At the LAK on r²SCAN geometries level, an O atom (bonded to 1 In, 1 Ga and 2 Zn; 2.98 Å from the defect) at an O vacancy holding one H (charge +1; as H on metal; the missing O was bonded to 1 In and 3 Zn; nearest metals Zn at 1.8 Å, Zn at 2.0 Å, In at 2.2 Å, Zn at 2.6 Å and Ga at 3.3 Å) in a-InGaZnO4 (remark: such values missed their lab check; a learned potential made the glass) shows an oxygen-17 quadrupolar coupling C_Q of 3.28 MHz.